Computed values

Compound, System, Functional, Remark, Soft-mode frequency along a [cm-1], Soft-mode frequency along b [cm-1], Soft-mode frequency along c [cm-1], Soft-mode share of the ionic permittivity along a, Soft-mode share of the ionic permittivity along b, Soft-mode share of the ionic permittivity along c
"TiO2/SnO2 superlattice (rutile phase, (110) stacking)", "period: 2 + 2 cation planes, stress: 0, space group: P-1, axes: ideal rutile, a ≤ b", LDA, the same calculation in r2SCAN+rVV10 missed its lab check; undoped rutile TiO2 comes out much too soft, 223, 219, 60, 0.20, 0.17, 0.24
GdScO3 perovskite, "(001) film at +3% biaxial strain, space group Cc, pseudocubic axes a ≤ b", PBEsol, the same calculation in r2SCAN+rVV10 missed its lab check; r2SCAN+rVV10 missed a lab check of how strain shifts anatase's soft mode, 274, 274, 189, 0.29, 0.28, 0.16
a (001) superlattice of rutile TiO2 and ZrO2, "3 and 1 cation planes in turn, stress-free, space group Imma, the ideal rutile cell's axes a ≤ b", LDA, the same calculation in r2SCAN+rVV10 missed its lab check; undoped rutile TiO2 comes out much too soft, 185, 185, 75, 0.59, 0.59, 0.59
Sn-doped rutile TiO2 (1 Sn replacing Ti in 8 formula units), "epitaxial (001) film, 0% misfit strain, C2/m phase, ideal rutile frame with a ≤ b", LDA, the same calculation in r2SCAN+rVV10 missed its lab check; r2SCAN+rVV10 missed a lab check of how strain shifts anatase's soft mode; undoped rutile TiO2 comes out much too soft, 34, 34, 93, 0.69, 0.69, 0.53
rutile TiO2 with 2 Y for Ti and 2 F for O in 8 formula units, "lowest arrangement found, stress-free, space group P1, the ideal rutile cell's axes a ≤ b", r2SCAN+rVV10, this method missed its lab check; the rutile cell is partly reconstructed; undoped rutile TiO2 comes out much too soft, 234, 240, 93, 0.11, 0.23, 0.30
SrZrO3 perovskite, "orthorhombic Pnma film, (001) epitaxy, isotropic in-plane strain 0%, pseudocubic axes b ≥ a", r2SCAN+rVV10, this method missed its lab check; r2SCAN+rVV10 missed a lab check of how strain shifts anatase's soft mode, 146, 116, 146, 0.13, 0.28, 0.16
Zr-alloyed anatase TiO2 with 4 Zr on the Ti sublattice per 8 formula units, "one SQS realization, zero-stress geometry, s.g. P21, axes in the parent anatase setting with a ≤ b", PBEsol, "the same calculation in r2SCAN+rVV10 missed its lab check; functionals disagree on how polar it is; the cell is polar, so this may be a frozen ferroelectric's response", 102, 102, 102, 0.15, 0.15, 0.14
8-formula-unit perovskite SrTiO3 cell containing 1 Ca in place of Ti and 1 vacant O site, "lowest-energy config. found, stress = 0, SG P1, pseudocubic a ≤ b ≤ c", LDA, "the same calculation in r2SCAN+rVV10 missed its lab check; the cell is polar, so this may be a frozen ferroelectric's response; omits the quantum motion that keeps real SrTiO3 non-polar", 222, 87, 90, 0.13, 0.18, 0.16